Computed values

compound, space group, system, method, remark, result, experiment
NbWS3Te, No. 6, (001)-plane biaxial strain: -1%, PBE+D3(BJ), -, longest Nb bond length in the first coordination shell 2.477 Å; strain component in the direction normal to (001) 0.392 %, -
TaGeSi, No. 43, -, AM05, -, theoretical E_gap 0.00 eV, "TaGeSi (phase not stated): band gap 0 eV (metallic, no gap)"
Zr4CP4, I4/mmm, -, SevenNet-0 (machine-learned potential), without LO-TO splitting, highest phonon wavenumber at q = 0 (without LO–TO splitting) 364 cm^-1, -
CSi5N8, I-4, -1% uniaxial strain along [001], LDA, -, CBM effective mass 0.55 mₑ, -